First-principles data

* tetragonal YZn2Ga2 [I4/mmm]: DFT (PBEsol) elastic constant C44 50.99 GPa, Poisson's ratio (Hill average) 0.287